Simulation summary

* Σ33 (118)[1-10] symmetric tilt grain boundary in bcc W: r2SCAN + Landauer transport (remark: this method missed its lab check; may not be converged) specific resistance 1.00 fΩ m², mean electron reflection probability 46.9 %, Landauer conductance per area 0.4684 ×10¹⁵ S/m²
* the fcc Cu(111) / fcc Rh(111) junction, the lowest in energy of 3 small samples, listed from the bottom up, matched at 13:12 surface cells, strained by up to 1.1%, each crystal's close-packed rows turned from the last one's by 16°, with about 25% of the atoms exchanged at random between the two interfacial planes: r2SCAN + Landauer transport (remark: this method missed its lab check on sharp joins of pure metals; the mixing is imposed, and needn't be stable; it has moments that may be an artifact) specific resistance 0.648 fΩ m², mean electron reflection probability (incident from the lower Cu) 31.9 %, mean electron reflection probability (incident from the upper Rh) 66.3 %, Landauer conductance per area 0.7578 ×10¹⁵ S/m²
* Σ53 (720)[001] symmetric tilt grain boundary in fcc Cu: r2SCAN + Landauer transport (remark: this method missed its lab check) specific resistance 0.139 fΩ m², mean electron reflection probability 13.6 %, Landauer conductance per area 0.9838 ×10¹⁵ S/m²
* bcc tantalum (55-4)/(-1-18) grain boundary (Σ3, asymmetric tilt about [1-10]): LAK + Landauer transport (remark: the same calculation in r2SCAN missed its lab check) specific resistance 0.546 fΩ m², mean electron reflection probability (incident from the (55-4) grain) 46.6 %, mean electron reflection probability (incident from the (-1-18) grain) 48.5 %, Landauer conductance per area 0.8712 ×10¹⁵ S/m²
* (101) twin grain boundary in MnP-structured NiSi: r2SCAN + Landauer transport (remark: this method missed its lab check on pure metals' clean boundaries; a lower structure may exist) specific resistance 1.64 fΩ m², mean electron reflection probability 50.6 %, Landauer conductance per area 0.3084 ×10¹⁵ S/m²
* fcc Ir(111)/C/fcc Ir(111) junction with 6.9 C atoms per nm², layers listed bottom to top, parallel close-packed rows, the two electrodes aligned: LAK + Landauer transport (remark: the same calculation in r2SCAN missed its lab check on sharp joins of pure metals; an idealized interface) specific resistance 0.677 fΩ m², mean electron reflection probability 55.7 %, Landauer conductance per area 0.8233 ×10¹⁵ S/m²
* sigma 9 asymmetric [1-10] tilt boundary between the (771) and (-5-57) faces of two fcc Au grains: r2SCAN + Landauer transport (remark: this method missed its lab check; a lower structure may exist; may depend on the cell's size) specific resistance 0.344 fΩ m², mean electron reflection probability (incident from the (771) grain) 25.3 %, mean electron reflection probability (incident from the (-5-57) grain) 20.9 %, Landauer conductance per area 0.6728 ×10¹⁵ S/m²
* hcp Ru (11-21)[1-100] symmetric tilt boundary: PBEsol + Landauer transport (remark: the same calculation in r2SCAN missed its lab check) specific resistance 0.398 fΩ m², mean electron reflection probability 38.4 %, Landauer conductance per area 0.9640 ×10¹⁵ S/m²
* 93° (-1 -1 0)/(1 4 -3) asymmetric grain boundary in FeB-type TiSi: PBEsol + Landauer transport (remark: the same calculation in r2SCAN missed its lab check on pure metals' clean boundaries; a lower structure may exist) specific resistance 5.45 fΩ m², mean electron reflection probability (incident from the (-1 -1 0) grain) 58.1 %, mean electron reflection probability (incident from the (1 4 -3) grain) 58.4 %, Landauer conductance per area 0.1068 ×10¹⁵ S/m²
* Σ25 (534)[11-2] symmetric tilt grain boundary in CsCl-type NiAl: PBEsol + Landauer transport (remark: the same calculation in r2SCAN missed its lab check on pure metals' clean boundaries) specific resistance 0.535 fΩ m², mean electron reflection probability 36.4 %, Landauer conductance per area 0.6804 ×10¹⁵ S/m²
* the fcc Cu(111) / 7 atomic planes of N-terminated rock-salt TiN(111) / hcp Ru(0001) junction, listed from the bottom up, matched at 13:9:12 surface cells, strained by up to 2.5%, each crystal's close-packed rows turned from the last one's by 14° then 30°: r2SCAN + Landauer transport (remark: this method missed its lab check on sharp joins of pure metals; an idealized interface) specific resistance 3.05 fΩ m², mean electron reflection probability (incident from the lower Cu) 76.3 %, mean electron reflection probability (incident from the upper Ru) 84.8 %, Landauer conductance per area 0.2641 ×10¹⁵ S/m²
* Ru(0001)/a-TiO/Ru(0001) sandwich with a roughly 7 Å melt-quenched TiO layer between hcp Ru electrodes, mean over 3 small models, layers listed bottom up, close-packed rows aligned: r2SCAN + Landauer transport (remark: this method missed its lab check on sharp joins of pure metals; a learned potential made the glass) specific resistance 9.74 fΩ m²
* hcp Ti (10-11)[1-210] symmetric tilt boundary: PBEsol + Landauer transport (remark: the same calculation in r2SCAN missed its lab check) specific resistance 1.83 fΩ m², mean electron reflection probability 54.2 %, Landauer conductance per area 0.2953 ×10¹⁵ S/m²
* MoSi2–C–MoSi2 sandwich with C11b-structure (110) leads and 2.8 interlayer atoms per nm², bottom-up layer sequence, 0° between close-packed rows: LAK + Landauer transport (remark: the same calculation in r2SCAN missed its lab check on sharp joins of pure metals; an idealized interface; sensitive to the cell, as the crystal has few channels) specific resistance 4.84 fΩ m², mean electron reflection probability 33.5 %, Landauer conductance per area 0.06926 ×10¹⁵ S/m²
* the B20 CoSi(001) / 7 atomic planes of N-terminated rock-salt TiN(111) / B20 CoSi(001) junction, listed from the bottom up, matched at 5:12:5 surface cells, strained by up to 2.4%, each crystal's close-packed rows turned from the last one's by 7° then 7°: r2SCAN + Landauer transport (remark: this method missed its lab check on sharp joins of pure metals; an idealized interface; may not be converged; sensitive to the cell, as the crystal has few channels) specific resistance 71.7 fΩ m², mean electron reflection probability 82.1 %, Landauer conductance per area 0.01145 ×10¹⁵ S/m²
* fcc Cu(111) / 4 atomic planes of CsCl-type NiAl(110) / fcc Cu(111) junction, bottom-up layer order, 16:8:16 surface meshes in the common cell, largest strain 3.3%, in-plane misorientation of close-packed rows 10° between layers 1 and 2 and 10° between layers 2 and 3, crystal axes of the two leads aligned: r2SCAN + Landauer transport (remark: this method missed its lab check on sharp joins of pure metals; an idealized interface) specific resistance 0.494 fΩ m², mean electron reflection probability 35.5 %, Landauer conductance per area 0.7182 ×10¹⁵ S/m²